Calculated properties

formula  space group  system  functional  remark  result
PuZn<sub>2</sub> intermetallic  No. 227  Hf atom occupying a Pu lattice site, sublattice concentration 1/8  LDA  -  electronic density of states near the Fermi level (within about 0.4 eV) 1.659 states/eV per atom; spin polarization near E<sub>F</sub> 66.15 %; total magnetic moment per cell 37.4 μB; maximum spin magnetic moment on a single atom 5.129 μB
calcium iridium oxide Ca<sub>5</sub>Ir<sub>3</sub>O<sub>12</sub>  No. 189  -  HSEsol  -  electronic density of states near the Fermi level (within about 0.4 eV) 0.274 states/eV per atom
NiCu<sub>7</sub>Zn<sub>4</sub> intermetallic  No. 2  neutral Cu vacancy (next to 6 Cu and 6 Zn), supercell size: 24 atoms  r²SCAN  -  electronic density of states near the Fermi level (within about 0.4 eV) 0.328 states/eV per atom
Mg5Ta3N8  R-3m  -  r²SCAN  -  electronic density of states near the Fermi level (within about 0.4 eV) 0.153 states/eV per atom
BaPd<sub>3</sub>Ga<sub>2</sub> intermetallic  No. 191  neutral Ba vacancy, supercell size: 36 atoms  r2SCAN+SOC  -  electronic density of states near the Fermi level (within about 0.4 eV) 0.297 states/eV per atom
calcium palladium arsenide Ca<sub>3</sub>Pd<sub>2</sub>As<sub>4</sub>  No. 12  -  HISS  doubtful  electronic density of states near the Fermi level (within about 0.4 eV) 0.255 states/eV per atom
AuAg<sub>2</sub>Sn intermetallic  No. 119  Cd atom occupying an Au lattice site, sublattice concentration 1/8  r²SCAN  -  electronic density of states near the Fermi level (within about 0.4 eV) 0.290 states/eV per atom
tantalum molybdenum sulfide TaMoS<sub>4</sub>  No. 1  neutral Ta vacancy, supercell size: 36 atoms  optB88-vdW  -  electronic density of states near the Fermi level (within about 0.4 eV) 0.504 states/eV per atom